Calculated properties

We ran GGA-PBE on hexagonal AlHf4N3 [P63/mmc] and found that its density of states within about 0.4 eV of the Fermi level is 0.234 states/eV per atom.

When the (001) surface of ferruccite (NaBF4) [Cmcm] (6.9 Å film) is calculated with GGA-PBE (remark: doubtful: it includes the strain energy of another functional's geometry), the surface energy is 0.09 J/m².

When a (10-10) film of Ag (about 10 Å thick) is calculated with GGA-PBEsol, the density of states within about 0.2 eV of the Fermi level is 0.292 states/eV per atom.

When a neutral Ti-on-Si antisite defect (site 2 of 2) in trigonal C2SiTi [P3m1] ((0001) biaxial strain ε = -1.5% (indexed on the ordered crystal's axes), 32 atoms per cell) is calculated with PBE0, the calculated widest gap near the Fermi level is 2.633 eV and the calculated gap between filled and empty levels is 2.633 eV.

We ran PET-OMAD-S (machine-learned potential) on substitutional Ga on the Hg site in tetragonal HgLa [P4/mmm] ((001)-oriented, in-plane biaxial strain of +3%, 1 of 16 sites doped) and found that its substitution energy is -0.03 eV.

We ran r²SCAN+rVV10 on substitutional Zn on the Li site in tetragonal lithium iron arsenide (LiFeAs) [P4/nmm] (with 25% zinc) and found that its density of states within about 0.4 eV of the Fermi level is 0.538 states/eV per atom, its spin polarisation near the Fermi level is -16.81 %, its net spin moment of the cell is 8.906 μB and its largest spin moment on one atom is 2.306 μB.

We ran HSE06@PBE on the (100) surface of Ga4AlAs5 [Imm2] (6.0 Å film) and found that its calculated band gap is 0.77 eV. In the lab, Al0.2Ga0.8As (alloy, F-43m) shows a band gap of 1.76 eV (film, low temperature, -400 mV bias, photocurrent onset).

We ran SevenNet-0 (machine-learned potential) on tetragonal I6LiNaO16 [P-4] and found that its energy of formation is -0.64 eV per atom.

When an atomically thin sheet of rhombohedral plumbous bromide (PbBr2) [R-3m] (3 ML) is calculated with rVV10, the electron affinity is 4.55 eV.

When monoclinic Ag4AlCu [Pm] is calculated with DFT-LDA (remark: doubtful: it includes the strain energy of another functional's geometry), the energy of formation is 0.03 eV per atom.

We ran GGA-PBE on a (001)-oriented MnP-type nickel monosilicide surface [Pnma] (8.4 Å slab) and found that its work function is 4.53 eV. Experimentally, NiSi (Pnma) has a work function of 4.82 eV.

We ran optB88-vdW on a sheet of 3R-WS2 [R3m] (3 layers) (remark: doubtful) and found that its electron affinity is 4.36 eV.

When fluorite-type cobalt disilicide is calculated with GGA-PBE, the density of states within about 0.4 eV of the Fermi level is 0.379 states/eV per atom.

We ran GGA-PBE on the (001) surface of α-cristobalite SiO2 [P41212] (6.9 Å film) and found that its ionization potential is 7.91 eV. Experimentally, SiO2 (amorphous) has an ionisation energy of 9.4 eV.

When the neutral Sn vacancy (site 2 of 4) in trigonal Si2Sn [P3m1] (36 atoms/cell) is calculated with rSCAN, the density of states within about 0.4 eV of the Fermi level is 0.206 states/eV per atom.

We ran GGA-PBE on a (10-10)-oriented trigonal AlGa5N6 surface [P31m] (14.4 Å slab) and found that its mean distance to the nearest neighbour is 1.914 Å, its distance between the film's outermost nuclei is 12.89 Å and its shortest distance between two atoms is 1.848 Å.

We ran GGA-PBE on CuNiSe2 [P3m1] (remark: doubtful: it includes the strain energy of another functional's geometry) and found that its energy of formation is -0.11 eV per atom.

When zinc blende GeSn is calculated with r²SCAN, the density of states within about 0.4 eV of the Fermi level is 0.046 states/eV per atom.

We ran GGA-PBEsol on the (110) surface of rock-salt ScN [Fm-3m] (11.1 Å film) and found that its mean distance to the nearest neighbour is 2.157 Å, its distance between the film's outermost nuclei is 9.292 Å and its shortest distance between two atoms is 2.103 Å.

When a (11-20)-oriented rhombohedral CoMoNiSi3 surface [R3m] (5.7 Å slab) is calculated with GGA-PBEsol, the mean distance to the nearest neighbour is 2.288 Å, the distance between the film's outermost nuclei is 4.009 Å and the shortest distance between two atoms is 2.245 Å.

We ran GGA-PBE on HfZrI8 [P2] (remark: doubtful: it includes the strain energy of another functional's geometry) and found that its energy of mixing from HfI4 and ZrI4 in the P2/c structure is -1.533 meV/atom.

When orthorhombic MoO9W2 [Cmmm] is calculated with r²SCAN (remark: doubtful), the hole mass (harmonic mean over directions) is 1.877 m_e.

When the neutral O vacancy (site 1 of 2) in orthorhombic GeO4Si [C2221] (relative to the pure elements, supercell of 24 atoms) is calculated with GGA-PBEsol, the defect formation energy is 3.97 eV.

When the (100) surface plane of orthorhombic ruthenium diboride (RuB2) [Pmmn] (5.7 Å slab) is calculated with GGA-PBEsol, the surface energy is 2.88 J/m².

We ran GGA-PBE on a neutral Mg self-interstitial in hexagonal AlAu2Mg [P63/mmc] (32 atoms/cell) and found that its largest shift of a host atom is 0.672 Å.

When tetragonal CdCl8Li2Na4 [I4/mmm] is calculated with SevenNet-0+D3(BJ) (machine-learned potential), the highest zone-centre vibration of the computed cell is 240.8 cm⁻¹.

We ran PET-OMat-S (machine-learned potential) on a (100)-oriented orthorhombic AlGaN2 surface [Pmn21] (4.8 Å slab) and found that its surface energy is 2.02 J/m².

When a (100)-oriented orthorhombic O4SnV surface [Cmmm] (6.5 Å slab) is calculated with SevenNet-l3i5 (machine-learned potential), the surface energy is 0.79 J/m².

We ran optB86b-vdW on N substituting for O (3-fold site) in K3NbO8 [I-42m] (1 in 16) and found that its net spin moment of the cell is 1 μB and its largest spin moment on one atom is 0.450 μB.

When hexagonal C2SiTa [P63mc] is calculated with GGA-PBE, the density of states within about 0.4 eV of the Fermi level is 0.339 states/eV per atom.

When a (100)-oriented marcasite-type ruthenium diphosphide surface [Pnnm] (12.8 Å slab) is calculated with r²SCAN, the work function is 5.00 eV.

When a (110)-oriented cubic AgSe surface [F-43m] (8.3 Å slab) is calculated with GGA-PBEsol, the work function is 5.68 eV.